DFT results

YIr4Zn8 (space group I4/mmm)
functional: DFT-r2SCAN
bulk modulus: 145 GPa

Ba2Pt4InSn3 (space group P-4m2, no. 115)
functional: DFT-r2SCAN
volume: 24 Å³/atom

BiMgIO6 (space group P312, no. 149)
functional: DFT-r2SCAN
electron density of states mass: 1.1 m_e
effective density of conduction states at 300 K: 2.7e+19 per cm³
distance to the next conduction band: 2.34 eV
hole mass: 0.71 m_e
hole density of states mass: 1.1 m_e
effective density of valence states at 300 K: 2.9e+19 per cm³

Rb2Bi2NpS6 (space group C2/m, no. 12)
functional: r²SCAN+rVV10
electrons per atom (filled shells, Np 5f): 3.9
band centre from the valence band top (filled shells, Np 5f): -0.86 eV
electrons per atom (filled shells, S 3p): 4.7
band centre from the valence band top (filled shells, S 3p): -2.20 eV

BiPtO3 (space group P2_1/m, no. 11)
functional: r²SCAN shifted to the HSE06 gap
calculated onset above band gap: 0.37 eV
onset of direct absorption at 10 per μm: 2.77 eV
direct absorption at 589 nm: 0.064 per μm
efficiency of an ideal solar cell 0.5 μm thick by direct absorption: 13.7 %

Sr4ZnIn2 (space group R-3m, no. 166)
functional: DFT-r2SCAN
magnetisation: 0.062 T
spin polarisation at Fermi level: -22 %

Pd15In4Bi (space group P4/mmm, no. 123)
functional: DFT-r2SCAN
interband ε2 (0.5 eV): 55
interband ε2 (0.75 eV): 35
interband ε2 (1 eV): 34
interband ε2 (1.25 eV): 38
interband ε2 (1.5 eV): 40
interband ε2 (2 eV): 27

C16H14FeN6S4 (space group P-1)
functional: r²SCAN+rVV10
field gradient Vzz (Fe): 13.8 ×10²¹ V/m²
field gradient's asymmetry (Fe): 0.81

CaAg2TeS4 (space group Imma)
functional: DFT-r2SCAN
permittivity at 633 nm (ε1): 11
permittivity at 633 nm (ε2): 14

Ba2NiTcO6 (space group R-3m, no. 166)
functional: r²SCAN+U shifted to the HSE06 gap
refractive index at long wavelengths: 2.80
electronic permittivity: 7.84
refractive index at 589 nm: 1.92
birefringence at long wavelengths: 0.211
birefringence at 589 nm: 0.226
onset of direct absorption at 1 per μm: 1.38 eV

La2Ni4InAs3 (space group P-4m2, no. 115)
functional: DFT-r2SCAN
wavelength (dip in reflectance): 720 nm
reflectance (dip in reflectance): 42 %

BaSr6Ca8 (space group R-3, no. 148)
functional: DFT-r2SCAN
nearest neighbours (Ca–Ca): 3.93 Å
nearest neighbours (Sr–Sr): 4.12 Å
nearest neighbours (Ba–Ca): 4.14 Å